Simulation summary

C18H24N2O4Pd in P-1 | r2SCAN+rVV10 shifted to the HSE06 gap | direct-transition absorption onset at α = 1 × 10⁴ cm⁻¹ 4.97 eV | computed E_onset − E_g 0.78 eV | direct-transition absorption onset at α = 10 × 10⁴ cm⁻¹ 5.10 eV | direct absorption coefficient at 589 nm 0.00 per μm | theoretical maximum power conversion efficiency of a 0.5 μm thick solar cell from direct absorption 0.0 %
CsKCd2As2 in P4mm | r2SCAN+rVV10 | EFG V_zz (Cs) -2.77 ×10²¹ V/m² | η_Q(Cs) 0.00 | magnitude of C_Q(Cs) 0.230 MHz | maximum cesium nuclear quadrupole resonance (NQR) frequency 0.049 MHz | EFG V_zz (K) 1.75 ×10²¹ V/m² | η_Q(K) 0.00
NiSeCl in Pmmn | hybrid DFT (HSE06) | maximum magnitude of the atomic-sphere moment μ(Ni) 0.94 μ_B
Fr3K(TeO3)2 in P-3m1 | r2SCAN+rVV10 | convex hull distance ΔE_hull 0.0 meV/atom | ρ_calc 5.85 g/cc | E_form (SOC) -1.629 eV atom⁻¹
Na4ZnAs2 in R-3m | r2SCAN+rVV10 | convex hull distance ΔE_hull 14 meV/atom | E_coh 2.29 eV atom⁻¹ | ρ_calc 2.77 g/cc
Mn2SnBr6 in C2/m | hybrid DFT (HSE06) | computed E_g^dir 3.53 eV | computed E_gap with SO coupling 3.16 eV
VCr2Ga2 in C2/m | DFT (r2SCAN) (remark: metallic, and in good metals electrons carry most of the heat) | Pugh ratio (K/G) 1.32 | speed of longitudinal sound waves 5.59 km s⁻¹ | transverse sound velocity 3.44 km s⁻¹ | mean sound speed 3.79 km s⁻¹ | Debye temperature 463 K | minimum lattice thermal conductivity 1.2 W m-1 K-1
C15H10ClNOS2 in P-1 | r2SCAN+rVV10 | computed E_g^dir 2.72 eV
TaCrPt14 in P4/mmm | DFT (r2SCAN) | magnetic moment 0.00 Bohr magnetons per atom
LaCu9Sn4 in I4/mcm | DFT (r2SCAN) | average atomic basin volume of lanthanum from Bader analysis 23.4 Å3 | average atomic basin volume of copper from Bader analysis 13.7 Å3 | average atomic basin volume of tin from Bader analysis 20.4 Å3
V4WCr3 in Pmmm | DFT (r2SCAN) | computed E_g 0.00 eV
CoNb3Se8 in Pmm2 | hybrid DFT (HSE06) | computed E_g 0.00 eV
CrVO3 in P1 | r2SCAN+U | largest on-site spin moment (sphere-integrated) 2.41 μ_B
CuGeIrS4 in Imma | DFT (r2SCAN) | elastic modulus c11 182 GPa | elastic modulus c12 57.9 GPa | elastic modulus c13 73.1 GPa | elastic modulus c22 206 GPa | elastic modulus c23 76.8 GPa | elastic modulus c33 167 GPa
U2Cu2As3O in P4/nmm | DFT (r2SCAN) | average atomic basin volume of uranium from Bader analysis 19.3 Å3 | average atomic basin volume of copper from Bader analysis 12.8 Å3 | average atomic basin volume of arsenic from Bader analysis 21.5 Å3 | average atomic basin volume of oxygen from Bader analysis 11.1 Å3
Rh2ZnB2 in I4/mmm | DFT (r2SCAN) | average atomic basin volume of rhodium from Bader analysis 15.1 Å3 | average atomic basin volume of zinc from Bader analysis 11.4 Å3 | average atomic basin volume of boron from Bader analysis 6.3 Å3
Ba2UO3N in Immm | DFT (r2SCAN) | effective mass of electrons 0.96 m_0
La2YAs2 in P4/mbm | r2SCAN+rVV10 | occupied As 4s band center relative to the Fermi level -10.93 eV | 4p orbital population per As atom (occupied states) 3.7 | occupied As 4p band center relative to the Fermi level -3.04 eV
MnNi6Zn5 in Cmmm | DFT (r2SCAN) | largest on-site spin moment (sphere-integrated) 3.66 μ_B
Ce5NdN6 in C2/m | DFT (r2SCAN) | M_tot (excl. Nd 4f) 3.25 μB per formula unit | magnetization μ_0M (Nd-4f moments not included) 0.19 T | percentage spin polarisation at E_F without the 4f moments of Nd 69
Rb2CeZn3F12 in R-3m | r2SCAN+SOC | magnitude of the valence-band spin splitting 0.00 meV | linear spin-splitting coefficient for holes 0.00 eV Å | conduction-band spin splitting Δ_c 0.00 meV | spin-splitting coefficient α_CB 0.00 eV Å
Ni3Zn in Pm-3m | DFT (r2SCAN) | magnetisation μ_0M 0.39 T | spin polarization at E_F -57 %
ErAl2Ge2 in P-3m1 | DFT (r2SCAN) | 4p orbital population per Ge atom (occupied states) 3.2 | occupied Ge 4p band center relative to the Fermi level -3.80 eV
Gd(SeO3)Cl in Pnma | DFT (r2SCAN) | 3p orbital population per Cl atom (occupied states) 5.5 | occupied Cl 3p band center relative to the valence band maximum -1.14 eV | 2p orbital population per O atom (occupied states) 4.8 | occupied O 2p band center relative to the valence band maximum -2.37 eV
CaNiSb2 in P4/nmm | DFT (r2SCAN) | ΔH_f -0.61 eV atom⁻¹
CsNpSeS in P-3m1 | r2SCAN+rVV10 | ab-plane effective electron mass 0.27 m_0 | electron effective mass along [001] 0.67 m_0
Pd3AuSb8 in R-3 | DFT (r2SCAN) | D(E_F) 0.29 per eV per atom
C7H3Cl2N in C2/m | r2SCAN+rVV10 | modulus of rigidity (G) 4.5 GPa | modulus of elasticity 12.0 GPa | Poisson's ratio (μ) 0.33 | ρ_calc 1.71 g/cc | bulk modulus −V(∂P/∂V) 11.3 GPa | A_U 10
Ti5NiSb3 in P6_3/mcm | DFT (r2SCAN) | magnetic moment 0.00 Bohr magnetons per atom
SrMg6Zn6 in Immm | DFT (r2SCAN) | nearest-neighbour spacing d(Zn–Zn) 2.69 angstrom | NN Mg–Zn separation 2.80 angstrom | nearest-neighbour spacing d(Mg–Mg) 2.85 angstrom | NN Sr–Mg separation 3.31 angstrom
Pt2NbGe in Pmma | DFT (r2SCAN) | interband part of Im ε(ω) at a photon energy of 3 eV 20 | interband part of Im ε(ω) at a photon energy of 5 eV 14
Ba3GeCl2 in Immm | r2SCAN+rVV10 | D(E_F) 0.16 per eV per atom